First-principles data

* Hf₂CaSrO₆ [I4̄2m, #121]: MACE-MPA-0 (machine-learned potential) ΔH_f -3.53 eV/atom
* Mg₅S₄Se [I4̄m2, #119]: PET-OMAD-S (machine-learned potential) ΔH_f -1.37 eV/atom
* Mo₂WTaS₈ [P3m1, #156]: r2SCAN+rVV10 (remark: doubtful: it includes the strain energy of another functional's geometry) ΔH_f -1.07 eV/atom
* InScY₂N₄ [R3̄m, #166]: PET-OMAD-S (machine-learned potential) ΔH_f -1.40 eV/atom
* NbTa₃C₄ [R3̄m, #166]: PET-MAD-S 1.6 (machine-learned potential) ΔH_f -0.73 eV/atom
* TaNbC [R3m, #160]: SevenNet-0 (machine-learned potential) ΔH_f -0.57 eV/atom
* cubic perovskite NiTlF₃: RPBE ΔH_f -1.88 eV/atom
* TiZrN₂ [R3̄m, #166]: DFT (PBE) ΔH_f -1.71 eV/atom